Computed values

1. m-HfO2, vanadium on the Hf site, lowest-energy configuration for each charge state: DD-r2SCAN (remark: the supercell may bias an open shell's anisotropy; not checked against measurements) P_min (q = -1, E_F at VBM), lowest principal value of the elastic dipole tensor P_ij (P > 0 for expansion) -7.2 eV, intermediate principal component of the defect elastic dipole in charge state -1, Fermi energy at the valence-band maximum, positive for a defect that expands the host -4.5 eV, maximum eigenvalue of the elastic dipole tensor P_ij for q = -1 and E_F = E_VBM (positive = expansive) 0.0 eV
2. Si, Ga-Al pair (Ga(Si)–Al(Si)), lowest-energy configuration for each charge state: HSE06 lowest principal elastic dipole moment at charge 0 (positive sign: defect expands the lattice) -1.1 eV, middle principal value of the elastic dipole tensor P_ij at q = 0 (positive = expands the crystal) 10.6 eV, largest eigenvalue of the defect force-dipole tensor at charge 0 (positive when the defect expands the lattice) 10.6 eV
3. 4H-SiC, Mn on the Si site, lowest-energy configuration for each charge state: r²SCAN (remark: not checked against measurements) lowest principal elastic dipole moment at charge 0 (positive sign: defect expands the lattice) 1.3 eV, middle principal value of the elastic dipole tensor P_ij at q = 0 (positive = expands the crystal) 1.3 eV, largest eigenvalue of the defect force-dipole tensor at charge 0 (positive when the defect expands the lattice) 9.1 eV
4. wurtzite AlN [P63mc], Mg on Al's site next to O on N's site, in its lowest form at each charge: r²SCAN (remark: not checked against measurements) lowest principal elastic dipole moment at charge 0 (positive sign: defect expands the lattice) 2.6 eV, middle principal value of the elastic dipole tensor P_ij at q = 0 (positive = expands the crystal) 4.4 eV, largest eigenvalue of the defect force-dipole tensor at charge 0 (positive when the defect expands the lattice) 5.2 eV